Task: estimate the r2SCAN result for SrIr₂GaSi (P4/nmm).
Answer: shear modulus G 62 GPa and E-modulus 163 GPa

Task: estimate the r2SCAN result for Li₈La₄TiNb₇O₂₈ (Pm).
Answer: B_0 124 GPa